Calculations on the SiH3-SiH3 silicon cluster model with its Si-Si bond oxidized by HO2⁻ in aqueous solution (microsolvated by 2 additional H2O, c(etchant) = 1 mol/L, oxidation in multiple steps) with LC-ωPBE-D3(BJ)/SMD//B3LYP-D4 (remark: this method missed its lab check) yield a Gibbs energy barrier at 25 °C (largest rise from the reactants or any minimum reached first) of 85.2 kJ/mol and a log10 of the Eyring rate per bond in s⁻¹ (25 °C, 1 mol/L of etchant) of -2.1.